First-principles data

Formula  System  Method  Remark  log10 of net reaction events per site per second at 150 °C, disregarding competing reactions  log10 of net reaction events per site per second at 250 °C, disregarding competing reactions  log10 of net reaction events per site per second at 350 °C, disregarding competing reactions
amorphous HfO2 with 6.7 OH/nm²  reaction O-H* + Hf(NMe2)4 → O-Hf(NMe2)3* + HNMe2 (Hf(NMe2)4 = tetrakis(dimethylamido)hafnium) at a full inhibitor layer of dichlorodimethylsilane (bound by SiMe2Cl2 + H* → SiC2H6Cl* + HCl; 3.3 per nm²), less one molecule per cell,, 1.19 nm² periodic slab, gas held at 10 Pa  transition-state theory on optB88-vdW//r2SCAN+rVV10  not checked against measurements; one patch of a glass that a learned potential made; the top may be a constrained point on the way into the layer; with estimated vibrations  -1.5  -2.5  -3.1